Calculated properties

Compound & Space group & Case & Functional & Remark & Result & observed \\
\hline
silica & Fddd, #70 & uniaxially strained by +1% along [100], zero transverse strain & DFT-PBEsol & - & m$_{h}$* (harmonic average over directions) 2.268 m_0; E(ε) − E(0) 0.628 meV/atom; axial stress under uniaxial loading (tensile positive) 1.850 GPa & - \\
SnGeSeTe & Pmn2$_{1}$, #31 & - & vdW-DF-C09 & doubtful: the gap is so narrow that the bands may be inverted & m$_{h}$* (harmonic average over directions) 0.206 m_0 & - \\
Ge3Si3N8 & C2 & -4.5% uniaxial strain along [001] & DFT-PBEsol & doubtful & m$_{h}$* (harmonic average over directions) 1.317 m_0 & - \\
SnKCsCl$_{6}$ & F$\bar{4}$3m, #216 & - & WC & doubtful & m$_{h}$* (harmonic average over directions) 1.905 m_0 & - \\
rutile SnO2 & P42/mnm & - & DFT (LDA) & - & m$_{h}$* (harmonic average over directions) 1.375 m_0 & - \\
ScYB$_{2}$O$_{6}$ & R$\bar{3}$, #148 & (0001) in-plane biaxial strain of +3%, no out-of-plane cell relaxation & DFT (LDA) & - & m$_{h}$* (harmonic average over directions) 1.647 m_0; E(ε) − E(0) 25.77 meV/atom; average in-plane stress (tensile positive) 12.30 GPa & - \\
Mo$_{3}$WTe$_{8}$ & Pmm2, #25 & - & DFT (LDA) & - & m$_{h}$* (harmonic average over directions) 1.500 m_0 & - \\
mercuric iodide & - & nanosheet & DFT (LDA) & doubtful & m$_{h}$* (harmonic average over directions) 0.817 m_0 & - \\
Ge2SSe & Pmn21 & +3% biaxial strain in the (010) plane & DFT (LDA) & doubtful & m$_{h}$* (harmonic average over directions) 0.724 m_0 & - \\
Pb$_{3}$F$_{5}$I & Cmc2$_{1}$, #36 & shear strain of +2.4% between the [010] and [100] directions & DFT-PBEsol & - & m$_{h}$* (harmonic average over directions) 1.470 m_0; E(ε) − E(0) 0.088 meV/atom; tangential stress 0.092 GPa & - \\
C40 chromium disilicide & - & [0001] axis strained uniaxially by -2.4% & DFT-PBEsol & - & m$_{h}$* (harmonic average over directions) 1.066 m_0; E(ε) − E(0) 8.789 meV/atom; axial stress under uniaxial loading (tensile positive) -10.25 GPa & unstrained CrSi2 (C40, P6222): hole mass 5 m_e (density-of-states, approximate) \\
strontium magnesium niobate & P$\bar{3}$m1, #164 & [11$\bar{2}$0] axis strained uniaxially by -0.5% & RPBE & doubtful & m$_{h}$* (harmonic average over directions) 1.293 m_0 & - \\
Pb2TiSnO6 & Pmm2 & +1% uniaxial strain along [100], other dimensions held & DFT-PBE & - & m$_{h}$* (harmonic average over directions) 0.633 m_0; E(ε) − E(0) 0.865 meV/atom; axial stress under uniaxial loading (tensile positive) 1.990 GPa & - \\
ZrHf$_{3}$Se$_{8}$ & P$\bar{4}$2m, #111 & - & DFT-PBE & doubtful & m$_{h}$* (harmonic average over directions) 0.717 m_0 & - \\
V2SSe3 & - & sheet, on the lattice of W2SSe3 & DFT-r2SCAN & doubtful & m$_{h}$* (harmonic average over directions) 0.815 m_0 & - \\
AlInSc$_{2}$N$_{4}$ & Pmmm, #47 & (001) in-plane biaxial strain of -1.5% & DFT-PBEsol & - & m$_{h}$* (harmonic average over directions) 0.316 m_0; E(ε) − E(0) 7.400 meV/atom; average in-plane stress (tensile positive) -7.160 GPa & - \\
GaAsP$_{2}$Se$_{6}$ & R3, #146 & - & vdW-DF-cx & - & m$_{h}$* (harmonic average over directions) 0.529 m_0 & - \\
GaScO$_{3}$ & R32, #155 & - & DFT (LDA) & doubtful & m$_{h}$* (harmonic average over directions) 1.411 m_0 & - \\
BeMgO2 & P3m1 & - & mBJ & - & m$_{h}$* (harmonic average over directions) 3.229 m_0 & - \\
zinc metasilicate & R32, #155 & [0001] axis strained uniaxially by -3% & DFT-PBEsol & doubtful & m$_{h}$* (harmonic average over directions) 1.276 m_0 & - \\
Se & P3121 & - & DFT (LDA) & doubtful: the gap is so narrow that the bands may be inverted & m$_{h}$* (harmonic average over directions) 0.125 m_0 & hole mass 1.4 m_e (trigonal, density-of-states) \\
AlLi$_{5}$N$_{2}$Te & P4/mmm, #123 & - & DFT (LDA) & - & m$_{h}$* (harmonic average over directions) 0.540 m_0; Hill shear modulus 29.57 GPa; VRH-averaged elastic modulus E 73.68 GPa; C$_{11}$ 82.10 GPa; C$_{12}$ 19.01 GPa & - \\
AlGa$_{3}$N$_{4}$ & Pm, #6 & [010] axis strained uniaxially by -1.2% & vdW-DF-C09 & - & m$_{h}$* (harmonic average over directions) 0.516 m_0 & - \\
TiSi3O8 & P-4m2 & +2% uniaxial strain along [001] & DFT-r2SCAN & doubtful & m$_{h}$* (harmonic average over directions) 1.565 m_0 & - \\
Sb2AsPS8 & - & sheet & r²SCAN+D4 & - & m$_{h}$* (harmonic average over directions) 0.246 m_0 & - \\
MoSnCu$_{6}$S$_{8}$ & Pm, #6 & - & PBE+U & doubtful: the gap is so narrow that the bands may be inverted & m$_{h}$* (harmonic average over directions) 0.766 m_0 & - \\
Ba$_{2}$NF & P$\bar{3}$m1, #164 & - & PW91 & - & m$_{h}$* (harmonic average over directions) 2.374 m_0 & - \\
Al$_{2}$Ga$_{2}$Sb$_{3}$As & Pm, #6 & - & PBE+D3 & doubtful: the gap is so narrow that the bands may be inverted & m$_{h}$* (harmonic average over directions) 0.070 m_0 & - \\
GaInSSe & P$\bar{6}$m2, #187 & - & DFT (LDA) & - & m$_{h}$* (harmonic average over directions) 0.369 m_0 & - \\
2H-CuInO$_{2}$ & P6$_{3}$/mmc, #194 & under an applied pressure of 3 GPa & LDA (VWN) & doubtful & m$_{h}$* (harmonic average over directions) 2.804 m_0 & - \\
Sn3S4Se2 & Cm & -2.25% biaxial strain in the (001) plane, other dimensions held & PBE+D3(BJ) & - & m$_{h}$* (harmonic average over directions) 0.719 m_0; E(ε) − E(0) 11.90 meV/atom; average in-plane stress (tensile positive) -3.718 GPa & - \\
MoHfLi$_{2}$O$_{6}$ & R$\bar{3}$, #148 & - & mBJ & - & m$_{h}$* (harmonic average over directions) 2.352 m_0 & - \\